At the r²SCAN level, Ba2V2O5 (P4/mmm) shows a maximum on-site magnetic moment of 1.27 Bohr magnetons, a magnetisation μ0M of 0.00 T, a Fermi-level spin polarization magnitude of 0.00 % and a min(E_non-FM) − EFM of -39 meV per magnetic atom.
At the r²SCAN+rVV10 level, SrCu2O2 (I41/amd) shows a formation energy of -1.55 eV atom⁻¹.
At the r²SCAN+U level, GaGeNbO6 (P321, trigonal) (nonmagnetic calculation) shows a density of 6.06 g cm⁻³.
According to r²SCAN, Cu5Si2S (Cmcm, orthorhombic) has a density of 5.93 g cm⁻³, a decomposition energy ΔEd (compound minus competing phases) of 150 meV/atom, a cohesion energy of 4.03 eV atom⁻¹ and a D(EF) of 0.22 per eV per atom.
According to r²SCAN, Hf2Ti3Co2Pd13 (P4/mmm, tetragonal) (remark: the magnetic order is undecided) has a maximum on-site magnetic moment of 1.08 Bohr magnetons, a Fermi-level spin polarization magnitude of 64 % and a min(E_non-FM) − EFM of 0.0 meV per magnetic atom.
At the r²SCAN+rVV10 level, BeGa2Te2 (Ibam, orthorhombic) shows a density of 5.16 g cm⁻³, a decomposition energy ΔEd (compound minus competing phases) of 344 meV/atom and a cohesion energy of 3.00 eV atom⁻¹.
At the r²SCAN level, Cs2KCoH6 (Fm-3m, cubic) shows a net spin moment of 0.00 μB/atom.
According to r²SCAN+rVV10, CdSnGe2Te4 (P4/mmm) has a bulk modulus B of 54 GPa.